DFT results

When Al2As3In2N (space group P-4m2, No. 115) is calculated with GFN1-xTB (tight binding) (remark: without LO-TO splitting), the highest optical phonon frequency at Γ is 421 cm^-1.
We ran HSE06 on Pd3Pt4Si (space group I4/mmm, No. 139) (remark: without LO-TO splitting) and found that its highest optical phonon frequency at Γ is 256 cm^-1.
We ran SevenNet-l3i5 (machine-learned potential) on AsGa4PSb2 (space group R3m, No. 160) (at 3 GPa) (remark: without LO-TO splitting) and found that its highest optical phonon frequency at Γ is 351 cm^-1.
When BaK2O7Ta2 (space group I4/mmm, No. 139) (at 8 GPa) is calculated with PBEsol (remark: without LO-TO splitting), the highest optical phonon frequency at Γ is 838 cm^-1.